{"formula": "SrGdCoO₄", "sg": "I4mm, #107", "xc": "r2SCAN+U shifted to the HSE06 gap", "direct absorption onset at α = 1 μm⁻¹ [eV]": 3.39, "calculated absorption edge offset above Eg [eV]": 0.25, "direct absorption onset at α = 10 μm⁻¹ [eV]": 3.60, "589 nm absorption coefficient due to k-conserving transitions [per μm]": 0.00, "ideal solar cell efficiency for a 0.5 μm thick absorber with direct absorption only [%]": 1.8}
{"formula": "ZnCoF₅", "sg": "P1̄, #2", "xc": "r2SCAN+U shifted to the HSE06 gap", "direct absorption onset at α = 1 μm⁻¹ [eV]": 4.17, "calculated absorption edge offset above Eg [eV]": 0.48, "direct absorption onset at α = 10 μm⁻¹ [eV]": 4.83, "589 nm absorption coefficient due to k-conserving transitions [per μm]": 0.00, "ideal solar cell efficiency for a 0.5 μm thick absorber with direct absorption only [%]": 0.0}
{"formula": "Ca2LaGeS4Cl3", "sg": "Cmc21", "xc": "r2SCAN shifted to the HSE06 gap", "direct absorption onset at α = 1 μm⁻¹ [eV]": 3.84, "calculated absorption edge offset above Eg [eV]": 0.26, "direct absorption onset at α = 10 μm⁻¹ [eV]": 4.12, "589 nm absorption coefficient due to k-conserving transitions [per μm]": 0.00, "ideal solar cell efficiency for a 0.5 μm thick absorber with direct absorption only [%]": 0.2}
{"formula": "lithium nickel orthosilicate", "sg": "Pc, #7", "xc": "r2SCAN+U shifted to the HSE06 gap", "direct absorption onset at α = 1 μm⁻¹ [eV]": 4.69, "calculated absorption edge offset above Eg [eV]": 0.17, "direct absorption onset at α = 10 μm⁻¹ [eV]": 5.36, "589 nm absorption coefficient due to k-conserving transitions [per μm]": 0.00, "ideal solar cell efficiency for a 0.5 μm thick absorber with direct absorption only [%]": 0.0}
{"formula": "NaBrF₆", "sg": "R3̄, #148", "xc": "r2SCAN shifted to the HSE06 gap", "direct absorption onset at α = 1 μm⁻¹ [eV]": 5.37, "calculated absorption edge offset above Eg [eV]": 0.01, "direct absorption onset at α = 10 μm⁻¹ [eV]": 5.38, "589 nm absorption coefficient due to k-conserving transitions [per μm]": 0.00, "ideal solar cell efficiency for a 0.5 μm thick absorber with direct absorption only [%]": 0.0}
{"formula": "RaNi3V2O8(OH)2", "sg": "R-3m", "xc": "r2SCAN+U shifted to the HSE06 gap", "direct absorption onset at α = 1 μm⁻¹ [eV]": 4.02, "calculated absorption edge offset above Eg [eV]": 0.12, "direct absorption onset at α = 10 μm⁻¹ [eV]": 4.70, "589 nm absorption coefficient due to k-conserving transitions [per μm]": 0.00, "ideal solar cell efficiency for a 0.5 μm thick absorber with direct absorption only [%]": 0.0}
{"formula": "NaZn3F7", "sg": "C2/c", "xc": "r2SCAN shifted to the HSE06 gap", "direct absorption onset at α = 1 μm⁻¹ [eV]": 6.93, "calculated absorption edge offset above Eg [eV]": 1.62, "direct absorption onset at α = 10 μm⁻¹ [eV]": 7.79, "589 nm absorption coefficient due to k-conserving transitions [per μm]": 0.00, "ideal solar cell efficiency for a 0.5 μm thick absorber with direct absorption only [%]": 0.0}
{"formula": "Eu3Zn2Sb3O14", "sg": "R-3m", "xc": "r2SCAN shifted to the HSE06 gap", "direct absorption onset at α = 1 μm⁻¹ [eV]": 3.14, "calculated absorption edge offset above Eg [eV]": 0.08, "direct absorption onset at α = 10 μm⁻¹ [eV]": 3.60, "589 nm absorption coefficient due to k-conserving transitions [per μm]": 0.00, "ideal solar cell efficiency for a 0.5 μm thick absorber with direct absorption only [%]": 3.2}
{"formula": "Tl₂PdF₆", "sg": "P3̄m1, #164", "xc": "r2SCAN shifted to the HSE06 gap", "direct absorption onset at α = 1 μm⁻¹ [eV]": 3.13, "calculated absorption edge offset above Eg [eV]": 0.06, "direct absorption onset at α = 10 μm⁻¹ [eV]": 3.16, "589 nm absorption coefficient due to k-conserving transitions [per μm]": 0.00, "ideal solar cell efficiency for a 0.5 μm thick absorber with direct absorption only [%]": 3.1}
{"formula": "vanadium dioxide fluoride", "sg": "P1, #1", "xc": "r2SCAN shifted to the HSE06 gap", "direct absorption onset at α = 1 μm⁻¹ [eV]": 3.26, "calculated absorption edge offset above Eg [eV]": 0.10, "direct absorption onset at α = 10 μm⁻¹ [eV]": 3.70, "589 nm absorption coefficient due to k-conserving transitions [per μm]": 0.00, "ideal solar cell efficiency for a 0.5 μm thick absorber with direct absorption only [%]": 2.4}
{"formula": "lead(II) zirconate", "sg": "Cm, #8", "xc": "r2SCAN shifted to the HSE06 gap", "direct absorption onset at α = 1 μm⁻¹ [eV]": 3.85, "calculated absorption edge offset above Eg [eV]": 0.20, "direct absorption onset at α = 10 μm⁻¹ [eV]": 4.68, "589 nm absorption coefficient due to k-conserving transitions [per μm]": 0.00, "ideal solar cell efficiency for a 0.5 μm thick absorber with direct absorption only [%]": 0.2}
{"formula": "C14H18O12S2Zn", "sg": "P-1", "xc": "r2SCAN+rVV10 shifted to the HSE06 gap", "direct absorption onset at α = 1 μm⁻¹ [eV]": 3.99, "calculated absorption edge offset above Eg [eV]": 0.28, "direct absorption onset at α = 10 μm⁻¹ [eV]": 4.29, "589 nm absorption coefficient due to k-conserving transitions [per μm]": 0.00, "ideal solar cell efficiency for a 0.5 μm thick absorber with direct absorption only [%]": 0.2}
{"formula": "calcium carbonate", "sg": "P1̄, #2", "xc": "r2SCAN shifted to the HSE06 gap", "direct absorption onset at α = 1 μm⁻¹ [eV]": 7.23, "calculated absorption edge offset above Eg [eV]": 0.41, "direct absorption onset at α = 10 μm⁻¹ [eV]": 8.26, "589 nm absorption coefficient due to k-conserving transitions [per μm]": 0.00, "ideal solar cell efficiency for a 0.5 μm thick absorber with direct absorption only [%]": 0.0}
{"formula": "Gd₂SeCl₄", "sg": "C2/c, #15", "xc": "r2SCAN shifted to the HSE06 gap", "direct absorption onset at α = 1 μm⁻¹ [eV]": 4.05, "calculated absorption edge offset above Eg [eV]": 0.04, "direct absorption onset at α = 10 μm⁻¹ [eV]": 4.43, "589 nm absorption coefficient due to k-conserving transitions [per μm]": 0.00, "ideal solar cell efficiency for a 0.5 μm thick absorber with direct absorption only [%]": 0.0}
{"formula": "LiCaVO₄", "sg": "Cmcm, #63", "xc": "r2SCAN shifted to the HSE06 gap", "direct absorption onset at α = 1 μm⁻¹ [eV]": 5.33, "calculated absorption edge offset above Eg [eV]": 0.09, "direct absorption onset at α = 10 μm⁻¹ [eV]": 5.66, "589 nm absorption coefficient due to k-conserving transitions [per μm]": 0.00, "ideal solar cell efficiency for a 0.5 μm thick absorber with direct absorption only [%]": 0.0}
{"formula": "Na2HPO4", "sg": "P21/c", "xc": "r2SCAN shifted to the HSE06 gap", "direct absorption onset at α = 1 μm⁻¹ [eV]": 7.53, "calculated absorption edge offset above Eg [eV]": 0.77, "direct absorption onset at α = 10 μm⁻¹ [eV]": 8.46, "589 nm absorption coefficient due to k-conserving transitions [per μm]": 0.00, "ideal solar cell efficiency for a 0.5 μm thick absorber with direct absorption only [%]": 0.0}
{"formula": "Ca4Al6CrO16", "sg": "I-4", "xc": "r2SCAN shifted to the HSE06 gap", "direct absorption onset at α = 1 μm⁻¹ [eV]": 4.44, "calculated absorption edge offset above Eg [eV]": 0.17, "direct absorption onset at α = 10 μm⁻¹ [eV]": 4.72, "589 nm absorption coefficient due to k-conserving transitions [per μm]": 0.00, "ideal solar cell efficiency for a 0.5 μm thick absorber with direct absorption only [%]": 0.0}
{"formula": "NH₄CdCl₃", "sg": "Pnma, #62", "xc": "r2SCAN+rVV10 shifted to the HSE06 gap", "direct absorption onset at α = 1 μm⁻¹ [eV]": 5.28, "calculated absorption edge offset above Eg [eV]": 0.18, "direct absorption onset at α = 10 μm⁻¹ [eV]": 5.95, "589 nm absorption coefficient due to k-conserving transitions [per μm]": 0.00, "ideal solar cell efficiency for a 0.5 μm thick absorber with direct absorption only [%]": 0.0}
{"formula": "CsSb(AsO₄)₂", "sg": "P3̄, #147", "xc": "r2SCAN shifted to the HSE06 gap", "direct absorption onset at α = 1 μm⁻¹ [eV]": 4.93, "calculated absorption edge offset above Eg [eV]": 0.50, "direct absorption onset at α = 10 μm⁻¹ [eV]": 5.55, "589 nm absorption coefficient due to k-conserving transitions [per μm]": 0.00, "ideal solar cell efficiency for a 0.5 μm thick absorber with direct absorption only [%]": 0.0}
{"formula": "Sc₃GaO₆", "sg": "R3̄, #148", "xc": "r2SCAN shifted to the HSE06 gap", "direct absorption onset at α = 1 μm⁻¹ [eV]": 6.40, "calculated absorption edge offset above Eg [eV]": 0.13, "direct absorption onset at α = 10 μm⁻¹ [eV]": 6.64, "589 nm absorption coefficient due to k-conserving transitions [per μm]": 0.00, "ideal solar cell efficiency for a 0.5 μm thick absorber with direct absorption only [%]": 0.0}
{"formula": "C₃H₁₀N₂O₂", "sg": "Pna2₁, #33", "xc": "r2SCAN+rVV10 shifted to the HSE06 gap", "direct absorption onset at α = 1 μm⁻¹ [eV]": 6.67, "calculated absorption edge offset above Eg [eV]": 0.36, "direct absorption onset at α = 10 μm⁻¹ [eV]": 7.25, "589 nm absorption coefficient due to k-conserving transitions [per μm]": 0.00, "ideal solar cell efficiency for a 0.5 μm thick absorber with direct absorption only [%]": 0.0}
{"formula": "RbAsF₄", "sg": "P2₁, #4", "xc": "r2SCAN shifted to the HSE06 gap", "direct absorption onset at α = 1 μm⁻¹ [eV]": 6.23, "calculated absorption edge offset above Eg [eV]": 0.03, "direct absorption onset at α = 10 μm⁻¹ [eV]": 6.24, "589 nm absorption coefficient due to k-conserving transitions [per μm]": 0.00, "ideal solar cell efficiency for a 0.5 μm thick absorber with direct absorption only [%]": 0.0}
{"formula": "A-type Y2O3", "sg": "P-3m1", "xc": "r2SCAN shifted to the HSE06 gap", "direct absorption onset at α = 1 μm⁻¹ [eV]": 6.06, "calculated absorption edge offset above Eg [eV]": 0.32, "direct absorption onset at α = 10 μm⁻¹ [eV]": 6.23, "589 nm absorption coefficient due to k-conserving transitions [per μm]": 0.00, "ideal solar cell efficiency for a 0.5 μm thick absorber with direct absorption only [%]": 0.0}
{"formula": "K₅ScO₄", "sg": "Pmmn, #59", "xc": "r2SCAN shifted to the HSE06 gap", "direct absorption onset at α = 1 μm⁻¹ [eV]": 4.53, "calculated absorption edge offset above Eg [eV]": 0.91, "direct absorption onset at α = 10 μm⁻¹ [eV]": 4.96, "589 nm absorption coefficient due to k-conserving transitions [per μm]": 0.00, "ideal solar cell efficiency for a 0.5 μm thick absorber with direct absorption only [%]": 0.0}
{"formula": "Y₂BiF₁₁", "sg": "Ibam, #72", "xc": "r2SCAN shifted to the HSE06 gap", "direct absorption onset at α = 1 μm⁻¹ [eV]": 3.90, "calculated absorption edge offset above Eg [eV]": 0.63, "direct absorption onset at α = 10 μm⁻¹ [eV]": 4.18, "589 nm absorption coefficient due to k-conserving transitions [per μm]": 0.00, "ideal solar cell efficiency for a 0.5 μm thick absorber with direct absorption only [%]": 0.5}
{"formula": "NaTlCaCl₄", "sg": "Imma, #74", "xc": "r2SCAN+rVV10 shifted to the HSE06 gap", "direct absorption onset at α = 1 μm⁻¹ [eV]": 5.37, "calculated absorption edge offset above Eg [eV]": 0.16, "direct absorption onset at α = 10 μm⁻¹ [eV]": 5.47, "589 nm absorption coefficient due to k-conserving transitions [per μm]": 0.00, "ideal solar cell efficiency for a 0.5 μm thick absorber with direct absorption only [%]": 0.0}
{"formula": "strontium monoaluminate", "sg": "Pnma, #62", "xc": "r2SCAN shifted to the HSE06 gap", "direct absorption onset at α = 1 μm⁻¹ [eV]": 6.84, "calculated absorption edge offset above Eg [eV]": 0.59, "direct absorption onset at α = 10 μm⁻¹ [eV]": 7.65, "589 nm absorption coefficient due to k-conserving transitions [per μm]": 0.00, "ideal solar cell efficiency for a 0.5 μm thick absorber with direct absorption only [%]": 0.0}
{"formula": "CsNa₂BiBr₆", "sg": "R3, #146", "xc": "r2SCAN shifted to the HSE06 gap + SOC", "direct absorption onset at α = 1 μm⁻¹ [eV]": 3.26, "calculated absorption edge offset above Eg [eV]": 0.03, "direct absorption onset at α = 10 μm⁻¹ [eV]": 3.30, "589 nm absorption coefficient due to k-conserving transitions [per μm]": 0.00, "ideal solar cell efficiency for a 0.5 μm thick absorber with direct absorption only [%]": 2.5}
{"formula": "InGaAl₂Cl₈", "sg": "P3̄m1, #164", "xc": "r2SCAN+rVV10 shifted to the HSE06 gap", "direct absorption onset at α = 1 μm⁻¹ [eV]": 5.03, "calculated absorption edge offset above Eg [eV]": 0.32, "direct absorption onset at α = 10 μm⁻¹ [eV]": 5.51, "589 nm absorption coefficient due to k-conserving transitions [per μm]": 0.00, "ideal solar cell efficiency for a 0.5 μm thick absorber with direct absorption only [%]": 0.0}
{"formula": "CsRb(ClO3)2", "sg": "C2/c", "xc": "r2SCAN shifted to the HSE06 gap", "direct absorption onset at α = 1 μm⁻¹ [eV]": 7.27, "calculated absorption edge offset above Eg [eV]": 0.01, "direct absorption onset at α = 10 μm⁻¹ [eV]": 7.33, "589 nm absorption coefficient due to k-conserving transitions [per μm]": 0.00, "ideal solar cell efficiency for a 0.5 μm thick absorber with direct absorption only [%]": 0.0}
{"formula": "BaSr₄Au₂O₈", "sg": "I4/mmm, #139", "xc": "r2SCAN shifted to the HSE06 gap", "direct absorption onset at α = 1 μm⁻¹ [eV]": 4.06, "calculated absorption edge offset above Eg [eV]": 1.04, "direct absorption onset at α = 10 μm⁻¹ [eV]": 4.96, "589 nm absorption coefficient due to k-conserving transitions [per μm]": 0.00, "ideal solar cell efficiency for a 0.5 μm thick absorber with direct absorption only [%]": 0.3}
{"formula": "C₁₂H₁₇NO₄", "sg": "C2/c, #15", "xc": "r2SCAN+rVV10 shifted to the HSE06 gap", "direct absorption onset at α = 1 μm⁻¹ [eV]": 4.91, "calculated absorption edge offset above Eg [eV]": 0.04, "direct absorption onset at α = 10 μm⁻¹ [eV]": 5.33, "589 nm absorption coefficient due to k-conserving transitions [per μm]": 0.00, "ideal solar cell efficiency for a 0.5 μm thick absorber with direct absorption only [%]": 0.0}